* Ag3LaBa2O6 in P4/mmm, #123, +1.5% isotropic strain within the (110) plane: PBEsol perpendicular strain ε⊥ along the (110) normal -1.223 %
* KHF2 in I4/mcm, -1.2% biaxial strain in the (110) plane: LDA perpendicular strain ε⊥ along the (110) normal 0.849 %
* TiNbBa2O6 in P4/mmm, #123, -1% isotropic strain within the (110) plane: PBEsol perpendicular strain ε⊥ along the (110) normal 0.691 %
* PdPtNb6 in P4/mmm, #123, +0.5% isotropic strain within the (110) plane: PBE perpendicular strain ε⊥ along the (110) normal -0.518 %
* potassium tetrafluoroargentate(II) in I4/mmm, #139, -1.5% isotropic strain within the (110) plane: r²SCAN perpendicular strain ε⊥ along the (110) normal 2.194 %
* Ba2TiTaO6 in P4/mmm, -2% biaxial strain in the (110) plane: PBEsol perpendicular strain ε⊥ along the (110) normal 1.364 %
* K2HF in P4/mmm, #123, +3% isotropic strain within the (110) plane: PBEsol perpendicular strain ε⊥ along the (110) normal -1.196 %
* Ba2TiSnO6 in P4/mmm, -2% biaxial strain in the (110) plane: LDA perpendicular strain ε⊥ along the (110) normal 1.304 %
* Sc2AlN3 in I4/mmm, +2.4% biaxial strain in the (110) plane: PBE perpendicular strain ε⊥ along the (110) normal -1.412 %
* Sr2RuNbO6 in P4/mmm, -1.6% biaxial strain in the (110) plane: PBE perpendicular strain ε⊥ along the (110) normal 1.313 %
* Pd5PtMn2 in P4/mmm, #123, -0.8% isotropic strain within the (110) plane: PBEsol perpendicular strain ε⊥ along the (110) normal 0.731 %
* RuTiSr3O7 in I4mm, #107, -3% isotropic strain within the (110) plane: PBEsol perpendicular strain ε⊥ along the (110) normal 2.382 %
* strontium aluminum tantalate in P4/mmm, #123, +0.75% isotropic strain within the (110) plane: r²SCAN perpendicular strain ε⊥ along the (110) normal -0.445 %
* Al2Au2Pr in P4/nmm, #129, -0.75% isotropic strain within the (110) plane: PBEsol perpendicular strain ε⊥ along the (110) normal 0.742 %
* Cu2Co in I4/mmm, #139, +1% isotropic strain within the (110) plane: PBEsol perpendicular strain ε⊥ along the (110) normal -1.486 %
* ZrO2 in P42/nmc, +3% biaxial strain in the (110) plane: PBE perpendicular strain ε⊥ along the (110) normal -1.252 %
* Ti2CuZnSi4 in P-4m2, +1.2% biaxial strain in the (110) plane: PBEsol perpendicular strain ε⊥ along the (110) normal -0.455 %
* tetragonal perovskite BTO, +3% isotropic strain within the (110) plane: PBE perpendicular strain ε⊥ along the (110) normal -1.333 %
* NbTa2HfC4 in I4/mmm, #139, +0.75% isotropic strain within the (110) plane: PBEsol perpendicular strain ε⊥ along the (110) normal -0.408 %
* rutile tin dioxide, +1.5% isotropic strain within the (110) plane: r²SCAN perpendicular strain ε⊥ along the (110) normal -0.560 %
* rutile iridium oxide, +1.5% isotropic strain within the (110) plane: PBE perpendicular strain ε⊥ along the (110) normal -0.757 %
* HTT lanthanum cuprate, +2.4% isotropic strain within the (110) plane: PBEsol perpendicular strain ε⊥ along the (110) normal -2.311 %
* Ge3C in P-4m2, #115, +1.2% isotropic strain within the (110) plane: PBEsol perpendicular strain ε⊥ along the (110) normal -0.950 %
* Co2LaGeSi in I4mm, #107, -2.25% isotropic strain within the (110) plane: PBE perpendicular strain ε⊥ along the (110) normal 2.080 %